We ran r²SCAN on MoAs (space group P63/mmc) and found that its E_form is -0.24 eV atom⁻¹.
When Ir2PbB2 (space group I4/mmm) (at the lattice parameters of Ir2GaB2) is calculated with SCAN, the density of states within about 0.2 eV of the Fermi energy is 0.347 states/eV per atom.
When Mn2FeSi (space group I4/mmm) is calculated with PBEsol (remark: doubtful), the lattice constant a is 3.903 Å, the cell parameter along the c axis is 11.20 Å, the density ρ is 7.545 g/cm^3 and the mean nearest-neighbour (NN) spacing is 2.385 Å.
We ran r²SCAN on Ca3LaRh4Sn8 (space group Cm) (at 3 GPa) and found that its largest La–ligand distance in the first coordination shell is 3.524 Å and its relative volume change is -3.627 %.
When BaPbScNbO6 (space group R3) is calculated with HSE06 (remark: doubtful), the volume is 13.8 Å³/atom.
We ran rigid-ion Morse (force field) on Mg6TiO8 (space group Fm-3m) (uniaxial ε_[001] = +2%, ε⊥ = 0) (remark: without LO-TO splitting) and found that its highest phonon wavenumber at q = 0 (without LO–TO splitting) is 770 cm^-1.
When CaBi2S4 (space group R-3m) is calculated with LDA, the average electron effective mass is 0.22 m₀.
When Ge7Si6C3 (space group R3m) (at a pressure of 3 GPa) is calculated with PBEsol, the density of states within about 0.4 eV of the Fermi energy is 0.146 states/eV per atom.